Calculated properties

With DFT-LDA, we obtain for Ga₂Zn₃Se₆ in R3 a cell volume per atom of 22 Å^3/atom.
Calculations on NiPtSi₂ in Pmn2₁ with DFT (PBEsol) yield a cell volume per atom of 13 Å^3/atom.
Calculations on Ru₂DyP₂ in I4/mmm with SevenNet-0 (machine-learned potential) yield a cell volume per atom of 16 Å^3/atom.
Calculations on Cs2BaSrBi2 in P-4m2 with PET-OMAD-S (machine-learned potential) yield a cell volume per atom of 51 Å^3/atom.
With r2SCAN+D3(BJ)-ATM, we obtain for In₅P₂As₃ in Cm (at 1.5 GPa) a cell volume per atom of 26 Å^3/atom.
With vdW-DF2, we obtain for Ga₄Mn in Im-3m a cell volume per atom of 20 Å^3/atom.
With WC, we obtain for BiHgOSe in C2 a cell volume per atom of 22 Å^3/atom.
Calculations on TaHfSi in Fmmm with DFT (PBEsol) yield a cell volume per atom of 17 Å^3/atom.
With hybrid DFT (HSE06), we obtain for ZnGaPO in Pca21 a cell volume per atom of 16 Å^3/atom.
Calculations on Al3P2As in I-4m2 (+0.5% biaxial strain in the (001) plane) with GFN1-xTB (tight binding) yield a cell volume per atom of 22 Å^3/atom.
With DFT (r2SCAN), we obtain for Zr₅C₂N₃ in P-6m2 a cell volume per atom of 13 Å^3/atom.
Calculations on Sr₄GeTeI₂ in P2/m (+1.5% uniaxial strain along [100]) with PBEsol+D3(BJ) yield a cell volume per atom of 35 Å^3/atom.
Calculations on AlCaGeH in P3m1 with DFT (r2SCAN) yield a cell volume per atom of 18 Å^3/atom.
With DFT (PBEsol), we obtain for SnRbH₂ in C2 a cell volume per atom of 28 Å^3/atom.
Calculations on PdPtCo₂Si₂ in P4mm (+2.25% uniaxial strain along [110]) with vdW-DF-cx yield a cell volume per atom of 13 Å^3/atom.
With MS1, we obtain for Hf2NbSb in P4/mmm a cell volume per atom of 20 Å^3/atom.